orthorhombic SmNi4Si in Cmmm, No. 65 by r²SCAN → maximum phonon energy 48 meV
Zr6RuSb2 in P-62m by PBEsol+SOC → maximum phonon energy 28 meV
Nb7B4C4 in Immm by r²SCAN → maximum phonon energy 92 meV
W3Mo in P2/m by r²SCAN → maximum phonon energy 32 meV
CaAu2 in Imma by PBEsol+SOC → maximum phonon energy 26 meV
hexagonal Mg3RhAu2In3 in P-62m, No. 189 by PBEsol+SOC → maximum phonon energy 30 meV
Zr2Ag in I4/mmm by r²SCAN → maximum phonon energy 26 meV
orthorhombic Ti3GeN in Cmcm, No. 63 by r²SCAN → maximum phonon energy 74 meV
cubic ScZr3O in Pm-3m, No. 221 by r²SCAN → maximum phonon energy 55 meV
YNiAl4Ge2 in R-3m by r²SCAN → maximum phonon energy 46 meV
rhombohedral Sc2AsTe in R-3m, No. 166 by PBEsol+SOC → maximum phonon energy 32 meV
tetragonal PbTiO3, mobile holes (h⁺) by PBEsol on HSE06 bands+SOC → maximum phonon energy 107 meV